First-principles data

## gaseous MgEt(NH2), name: amido(ethyl)magnesium
binary-encounter-Bethe (BEB) theory on G0W0 levels//ωB97X-D3(BJ) results
remark: not checked against measurements
total electron-impact ionization cross section at 10 eV: 0.409 Å²
total electron-impact ionization cross section at 12 eV: 1.13 Å²
total electron-impact ionization cross section at 15 eV: 2.77 Å²
total electron-impact ionization cross section at 20 eV: 5.72 Å²
total electron-impact ionization cross section at 30 eV: 9.53 Å²
total electron-impact ionization cross section at 50 eV: 12.2 Å²

## gaseous OsI3, name: osmium triiodide
binary-encounter-Bethe (BEB) theory on G0W0 levels//ωB97X-D3(BJ) results
remark: not checked against measurements
electron-impact ionization rate coefficient (Maxwellian electrons, kT = 2 eV): 1.4e-15 m³/s
electron-impact ionization rate coefficient (Maxwellian electrons, kT = 3 eV): 9.5e-15 m³/s
electron-impact ionization rate coefficient (Maxwellian electrons, kT = 5 eV): 5e-14 m³/s
electron-impact ionization rate coefficient (Maxwellian electrons, kT = 10 eV): 2.1e-13 m³/s

## Al₃Pd₂ (P3̄m1), cleavage along the (112̄0) plane, D513 structure, cut between atomic planes 2.11 Å apart, with Pd and Al outermost on both sides
DFT-r2SCAN results
rigid separation energy (at a rigid opening of 0.15 Å): 0.094 J/m²
rigid separation energy (at a rigid opening of 0.3 Å): 0.315 J/m²
rigid separation energy (at a rigid opening of 0.45 Å): 0.600 J/m²
rigid separation energy (at a rigid opening of 0.6 Å): 0.909 J/m²
rigid separation energy (at a rigid opening of 0.8 Å): 1.312 J/m²
rigid separation energy (at a rigid opening of 1.05 Å): 1.758 J/m²

## bulk GaN (P63mc) in which zirconium occupies 6.25% of the gallium positions (impurity density 2.7×10²¹ cm⁻³), periodic array of neutral dopants, at the undoped r2SCAN lattice, no spin-orbit coupling
TASK on r2SCAN geometries results
remark: the same calculation in HSE06 missed its lab check; dopant states pin the Fermi level, so the carrier count is an estimate
calculated change in the band gap on doping (between the host-like band edges): 0.085 eV

## breakdown of Al(CH₃)₃* into Al(CH₃)₂* and CH₃* on an Mo(321) surface carrying a preadsorbed Al layer of 5.4 atoms per nm², 1.11 nm² cell
rev-vdW-DF2 results
remark: this method missed its lab check on clean surfaces' barriers; the barrier may be too low, as DFT didn't follow the whole path; the clean surface's value is doubtful
energy of the transition state less that on the clean surface, both relative to the gas: 0.86 eV

## V_O+F near the SiO₂/relaxed Si₀.₅Ge₀.₅(001) interface, 0.0 Å into the amorphous SiO2 from interface 1
HISS results
remark: one site in one model; not checked against measurements
passivation reaction energy (negative if exothermic) exchanging atoms with F2 molecules (Fermi level at mid-gap of Si0.5Ge0.5): -3.23 eV
passivation reaction energy (negative if exothermic) from HF, releasing 1/2 H2 (Fermi level at mid-gap of Si0.5Ge0.5): -0.19 eV

## diamond cubic silicon, complex of a S substitutional and a S substitutional, net spin 0 μB at charge +2 and 1 μB at charge +1
DFT-r2SCAN results
remark: depends on the cell's size; this method missed its lab check
transition level above valence band (+2/+1): 0.44 eV
transition level below conduction band (+2/+1): 0.34 eV

## Pca2₁ HfO₂ with 6.25% Sr on cation sites, compensated by vacancies on 3.12% of O sites, (001) film at +2% biaxial strain, one quasi-random Hf30Sr2O62 cell, uniform polarization reversal with oxygen crossing the cation planes, through Pbcm
DFT-PBEsol results
remark: the same calculation in r2SCAN+rVV10 missed its lab check; real films switch at far lower fields
intrinsic coercive field from the path's steepest slope (forward): 17.5 MV/cm
intrinsic coercive field from the path's steepest slope (backward): 17.5 MV/cm

## 4H-silicon carbide, complex of C-site S and a Si vacancy, on the hexagonal site of C and the quasi-cubic site of Si, net spin 2 μB at charge 0 and 1 μB at charge -1
DD-r2SCAN results
remark: the spin is unsure
mass-weighted displacement ΔQ between the charge states (0/-1): 0.79 amu^½ Å
largest displacement of an atom between the charge states (0/-1): 0.07 Å

## amorphous Zn2SiO4, reaction Zn-O + H2 → Zn-H + H-O of one molecule with one Zn-O bond, at one 3.36 Å bond picked for a low transition state, with the attacked Zn bonded to 3 O, and the leaving O to 1 Si and 2 Zn at angles of 65°, 113° and 139° to the bond
rev-vdW-DF2 on r2SCAN+rVV10 geometries results
remark: barely checked against measurements; a learned potential made the glass; other bonds change too; probably about 0.2 eV too low, to judge by coupled cluster on molecules; the search is unsure in glasses with a metal; reducing the cations instead may be far more favourable; the attacked bond doesn't fully break; a higher saddle may lie on the way; counted from a lower form of the glass
transition-state energy (relative to the free gas and the empty glass): 0.05 eV

## (101̄0) face of GaN with one F adsorbed on each topmost Ga site and one H on each topmost N site, etch step *GaF + *NH + HCl(g) → *GaF-Cl + *NH-H (HCl splitting its H-Cl bond over GaF and NH), 0.99 nm² cell
r2SCAN+rVV10 results
length of the new Ga-Cl bond in the product: 2.22 Å
length of the new N-H bond in the product: 1.03 Å

## substrate-free ZrO₂ film 5 cation layers thick, cut parallel to the (1̄11) plane of the monoclinic P21/c crystal, with 4 × (O replaced by NH) on each face per 44 Å² cell
one-shot HSE06 on r2SCAN+rVV10 orbitals and geometries results
remark: not checked against measurements; sensitive to the arrangement of H; the k-mesh can miss a band edge
electron affinity (from the bulk band edge, mean of both faces): 0.46 eV

## w-aluminum nitride, Al-site Ta, charge +1, spin 1/2, about Cs symmetry, nucleus: Al with 4 N at 1.86 to 1.93 Å, 2.99 Å from the atom with the most spin, mean of 2 alike
r2SCAN on HSE06 geometries results
quadrupole coupling eQVzz/h of ²⁷Al: 7.09 MHz
net spin on the atom (in its Voronoi cell): 0.009 electrons

## La on Si's site near the interface of SiO2 on the polar faces of 4H-SiC, 3.0 Å into the amorphous SiO2 from interface 2, the C face, (000-1), of 4H-SiC against SiO2, at a site bonded to 1 C + 3 O
DFT-HSE06 results
remark: one site in one model; shallow levels aren't counted; includes a wider rearrangement of the stack
stable charge with the Fermi level at the VBM of 4H-SiC: 1 e
stable charge with the Fermi level at the CBM of 4H-SiC: -1 e

## rutile stannic oxide (P4₂/mnm), Sn-site Re, charge +2, spin 1/2, about D2h symmetry, nucleus: O with 3 Sn at 2.05 to 2.10 Å, 3.78 Å from the atom with the most spin, mean of 4 alike
PBEsol on HSE06 geometries results
isotropic ¹⁷O hyperfine coupling a: -14.2 MHz
axial ¹⁷O hyperfine coupling b (A∥ = a + 2b): -2.34 MHz
quadrupole coupling eQVzz/h of ¹⁷O: 6.76 MHz
net spin on the atom (in its Voronoi cell): 0.015 electrons

## O-deficient orthorhombic Pca2_1 HfO₂ with uncompensated vacancies on 3.12% of the O sites, clamped to the polar phase's (001) plane at -2% biaxial strain, in its own lowest orientation, Hf32O62 cell
DFT (LDA) results
remark: not checked against measurements
shortest edge of the pseudocubic cell: 4.874 Å
middle edge of the pseudocubic cell: 5.079 Å
longest edge of the pseudocubic cell: 5.192 Å

## reaction Al(hfac)* → Al* + hfac* on Cu(111), hfac: hexafluoroacetylacetonate
RPBE//rev-vdW-DF2 results
remark: this method puts whole depositions too far uphill
reaction energy (each species adsorbed separately): 2.89 eV

## Ge atom dissolved interstitially in amorphous MoN, relaxed from the largest voids, mean over sites
DFT-r2SCAN results
remark: a learned potential made the glass
Bader charge of Ge (at the easiest hop's saddle): 0.37 e
Bader volume of Ge (at the easiest hop's saddle): 14.5 Å³
magnetic moment of Ge (at the easiest hop's saddle): 0 μB
distance from Ge to its nearest atom (at the easiest hop's saddle): 2.04 Å

## cobalt disilicide (Fm3̄m), one added atom of silver, having taken the site of one Co, which it pushed off
DFT-r2SCAN results
distance from the Ag defect atom to the nearest Co site of the perfect lattice: 0.03 Å

## amorphous SiO2 with 4.1 OH per nm², band of the symmetric C-H stretch of CH2 bonded to two C (mixed with the symmetric C-H stretch of CH3 bonded to C; one mode per cell) at the reacting site after the step O-H* + O-Si(nPr)Cl2* → (O)2Si(nPr)Cl* + HCl (earlier: Si(nPr)Cl3 binds at O-H and loses Cl as HCl), 1.5 nm² cell
DFT-PBEsol results
remark: not checked against measurements; one small patch, and a learned potential made the glass; the product may have lower forms
infrared intensity (per cell, field normal to the surface): 15 km/mol

## amorphous In-Ga-Zn oxide (In:Ga:Zn = 2:1:1), Zn atom (bonded to 4 O; 3.10 Å from the defect) at an O vacancy with one H 2.2 Å away (charge -1; as H on metal; the missing O was bonded to 1 In and 2 Ga; the metals nearest to the vacant site are Ga at 1.0 Å, Ga at 1.8 Å, In at 2.7 Å, In at 3.0 Å and Zn at 3.4 Å)
DFT-r2SCAN results
remark: not checked against measurements; a learned potential made the glass; metals trap two of the electrons, and in HSE06 such forms are almost never as stable as charge +1; without the cell's charged background, about 0.2 eV higher per unit of positive charge; with the core hole its sign may differ
initial-state Zn 1s binding-energy shift (relative to its element's mean in the defect-free film): 0.04 eV
initial-state Zn 1s binding-energy shift (relative to the same atom without the defect): -0.28 eV

## third saddle point along the aqueous-phase hydrolysis of the Si-N bond of the Si(NH₂)₂(OH)-NHSiH₃ cluster (silicon nitride model), 4 further explicit waters, in pure water, associative path; at this point: H transfer
ωB97M-V/SMD//B3LYP-D4 results
Si-N Wiberg bond order (bond to the leaving group): 0.52
intrinsic atomic orbital charge on the central Si: 1.77 e
intrinsic atomic orbital charge on the leaving N: -1.03 e

## gas-phase protolysis WH2Cp2 + CH3SH → WH2(CH3S)Cp + CpH
PW6B95-D3(BJ)//ωB97X-D3(BJ) results
remark: the same calculation in ωB97M-V missed its lab check on activation energies; the saddle lies below the separated products; part of the path wasn't followed, so the barrier may be higher
activation enthalpy at 298 K (from separated reactants, singlet path): 138.0 kJ/mol

## a-HfO₂ surface, no adsorbates, etch step CH3F(g) → CH3 (on 1 O) + F (on 1 Hf), with the surface's O-Hf formed, and Hf-O parted (CH3F breaking its C-F bond), 1.19 nm² cell
rev-vdW-DF2//r2SCAN+rVV10 results
remark: not checked against measurements; one patch of a glass that a learned potential made
activation barrier (from the adsorbed state): 1.02 eV
transition-state energy (relative to the separated reactants): 0.13 eV
reverse barrier: 1.85 eV

## the aqueous cleavage of the Ti-N bond of Ti(OH)3-NHTi(OH)3 (a cluster model of the oxidised surface of a nitride of Ti) by two HF, 3 further explicit waters, etchant at 1 mol/L, its parts already together, a path on which the metal first binds the new group
ωB97M-V/C-PCM//B3LYP-D4 results
remark: this method missed its lab check; includes the metal's uptake of water; the metal may hold too few waters; forms with a further bridge, which can be much lower, were left out
Gibbs energy of the reactant complex relative to the separated reactants (25 °C): -64.6 kJ/mol
Gibbs energy of the second transition state relative to the separated reactants (Ti-F forms, 25 °C): -73.8 kJ/mol
Gibbs energy of the second intermediate relative to the separated reactants (with the bond whole and a new group other than water on the metal, 25 °C): -128.5 kJ/mol
Gibbs energy of the third transition state relative to the separated reactants (Ti-N breaks, 25 °C): -101.7 kJ/mol

## reaction Al(EtCp)(CH3)2* → Al(CH3)2* + (EtCp)* on Al/Ir-terminated IrAl(110)
harmonic transition-state theory on r2SCAN+rVV10//rev-vdW-DF2 results
remark: the same calculation in rev-vdW-DF2 missed its lab check on barriers; an adsorbate's ring lies on the surface, and has nearly left its metal
log10 of the forward rate constant in s⁻¹ (200 °C): 5.3
log10 of the forward rate constant in s⁻¹ (300 °C): 6.8
log10 of the forward rate constant in s⁻¹ (400 °C): 7.8

## zircon (ZrSiO₄), O-site N
DD-RSH-CAM results
distance from the N atom to its nearest neighbour, O (charge +5): 1.16 Å
displacement of the N atom from the lattice site (charge +5): 1.72 Å
distance from the N atom to its nearest neighbour, O (charge +4): 1.13 Å
displacement of the N atom from the lattice site (charge +4): 1.31 Å
distance from the N atom to its nearest neighbour, Si (charge 0): 1.72 Å
displacement of the N atom from the lattice site (charge 0): 0.01 Å

## amorphous gallium zinc oxide with an atomic Ga:Zn ratio of 1:1, Ga atom (bonded to 4 O; 3.57 Å from the defect) at an O vacancy holding one H (charge -1; as H on metal; the missing O was bonded to 2 Ga and 1 Zn; nearest metals Ga at 1.4 Å, Ga at 2.0 Å, Zn at 2.0 Å, Ga at 3.3 Å and Ga at 3.5 Å)
DFT-r2SCAN results
remark: not checked against measurements; a learned potential made the glass; metals trap two of the electrons; includes a lasting rearrangement of the glass; without the cell's charged background, about 0.2 eV higher per unit of positive charge; with the core hole its sign may differ
initial-state Ga 1s binding-energy shift (relative to its element's mean in the defect-free film): -0.10 eV
initial-state Ga 1s binding-energy shift (relative to the same atom without the defect): 0.12 eV

## Ta₄N₃ (I4/mmm), V_N–H complex, the lowest of the inequivalent N sites, H next to 6 Ta
DFT-r2SCAN results
remark: rough, from a coarse k-mesh
relaxation volume: -2.0 Å³

## step Al(CH₃CH(CH₂)CH₃)2(EtCp)* ⟶ Al(CH₃CH(CH₂)CH₃)2* + (EtCp)* over Al-terminated NiAl(100)
harmonic transition-state theory on r2SCAN+rVV10//rev-vdW-DF2 results
remark: the same calculation in rev-vdW-DF2 missed its lab check on barriers; a bond is so stretched that an adsorbate may be little more than its pieces; an adsorbate's ring lies on the surface, and has nearly left its metal; the path may not begin at the reactant's pose; further bonds break past the saddle
log10 of the forward rate constant in s⁻¹ (200 °C): 6.6
log10 of the forward rate constant in s⁻¹ (300 °C): 7.7
log10 of the forward rate constant in s⁻¹ (400 °C): 8.5

## substitution of C₆H₅N₃ for H₂O in aqueous [Co(C₆H₅N₃)(H₂O)₅]²⁺ to form [Co(C₆H₅N₃)₂(H₂O)₄]²⁺, ligand, in any protonation state: benzotriazole
LC-ωPBE-D3(BJ)/SMD//B3LYP-D4 with no outer waters results
remark: the same calculation in ωB97M-V/SMD missed its lab check; the method's mean absolute error on like measurements is 10.4 log units
log10 of the binding constant at 25 °C: 3.0

## zinc-blende indium(III) phosphide, complex of P on the In site and P on the In site, charge 0, C1 symmetry, local vibrational mode: the 13th highest of 15 found about its light atoms, in a phonon gap
DFT-r2SCAN results
remark: further local modes may be missing
share of the mode's kinetic energy (on the defect's P with the longer distance to its nearest P): 0.36
share of the mode's kinetic energy (on a P 2.19 Å from the defect's P): 0.13
share of the mode's kinetic energy (on the defect's P with the shorter distance to its nearest P): 0.08
share of the mode's kinetic energy (on a P 2.27 Å from the defect's P): 0.07
share of the mode's kinetic energy (on a P 2.28 Å from the defect's P): 0.06
share of the mode's kinetic energy (on a P 2.29 Å from the defect's P): 0.05